First-principles data

When beryllium at an interstitial site (Beᵢ) in HgMg₂Te₃ (No. 9) is calculated with the study of a defect (r²SCAN+rVV10, against HSE06's band edges), the defect formation energy for a midgap Fermi level, minimized over the allowed atomic chemical potentials is 1.86 eV and the interstitial formation energy at mid-gap (elemental reference) is 1.26 eV.
When beryllium at an interstitial site (Beᵢ) in orthorhombic scandium(III) molybdate is calculated with the study of a defect (r²SCAN, against HSE06's band edges), the defect formation energy for a midgap Fermi level, minimized over the allowed atomic chemical potentials is 0.09 eV and the interstitial formation energy at mid-gap (elemental reference) is -3.51 eV.
We ran the study of a defect (r²SCAN+rVV10, against HSE06's band edges) on hydrogen at an interstitial site (Hᵢ) in wurtzite indium monoarsenide and found that its defect formation energy for a midgap Fermi level, minimized over the allowed atomic chemical potentials is 1.51 eV.
When Cr on Ge's site in GeSiO4 (P3121) is calculated with the study of a defect (r²SCAN, against HSE06's band edges), the defect formation energy for a midgap Fermi level, minimized over the allowed atomic chemical potentials is 0.87 eV.
We ran the study of a defect (r²SCAN+rVV10, against HSE06's band edges) on gallium at an interstitial site (Gaᵢ) in In₈SbAs₇ (No. 216) and found that its defect formation energy for a midgap Fermi level, minimized over the allowed atomic chemical potentials is 1.42 eV and its interstitial formation energy at mid-gap (elemental reference) is 1.26 eV.
When hydrogen at an interstitial site (Hᵢ) in Cs₂Te₅ (No. 12) is calculated with the study of a defect (r²SCAN, against HSE06's band edges), the defect formation energy for a midgap Fermi level, minimized over the allowed atomic chemical potentials is 1.52 eV.
We ran the study of a defect (r²SCAN, against HSE06's band edges) on iron at an interstitial site (Feᵢ) in Ge (germanium) and found that its defect formation energy for a midgap Fermi level, minimized over the allowed atomic chemical potentials is 2.65 eV and its interstitial formation energy at mid-gap (elemental reference) is 2.55 eV.
We ran the study of a defect (r²SCAN, against HSE06's band edges) on fluorine at an interstitial site (Fᵢ) in pyrochlore scandium pyrosilicate and found that its defect formation energy for a midgap Fermi level, minimized over the allowed atomic chemical potentials is 3.44 eV and its interstitial formation energy at mid-gap (elemental reference) is 0.35 eV.
We ran the study of a defect (r²SCAN, against HSE06's band edges) on tin at an interstitial site (Snᵢ) in Sc₂Se₃ (scandium sesquiselenide) (No. 70) and found that its defect formation energy for a midgap Fermi level, minimized over the allowed atomic chemical potentials is 0.64 eV, its interstitial formation energy at mid-gap (elemental reference) is 0.64 eV and its formation energy of the defect on its preferred site (Fermi level at midgap, most favourable chemical potentials) is 0.64 eV.
When copper substituting for tin (CuSn) in SnGe₇Te₈ (No. 160) is calculated with the study of a defect (r²SCAN+rVV10, against HSE06's band edges), the defect formation energy for a midgap Fermi level, minimized over the allowed atomic chemical potentials is -0.09 eV.
We ran the study of a defect (r²SCAN, against HSE06's band edges) on carbon at an interstitial site (Cᵢ) in zinc orthosilicate phase IV and found that its defect formation energy for a midgap Fermi level, minimized over the allowed atomic chemical potentials is 3.60 eV and its interstitial formation energy at mid-gap (elemental reference) is 3.60 eV.
We ran the study of a defect (r²SCAN+rVV10, against HSE06's band edges) on interstitial Cu in Hg2CdTe3 (Cc) and found that its defect formation energy for a midgap Fermi level, minimized over the allowed atomic chemical potentials is 0.65 eV and its interstitial formation energy at mid-gap (elemental reference) is 0.65 eV.